sX-LDA predicts that RbLi2P (No. 166) has a calculated minimum direct band gap of 0.775 eV.